Calculated properties

* HgV2O6 in P-1: HSE06, on the structure from r2SCAN+rVV10, of the electrons alone, at long wavelengths refractive index n (HSE06) 2.125, HSE06 birefringence 0.352
* Ni15VSi8O32 in R-3m: HSE06, on the structure from r2SCAN+U, of the electrons alone, at long wavelengths refractive index n (HSE06) 1.953, HSE06 birefringence 0.005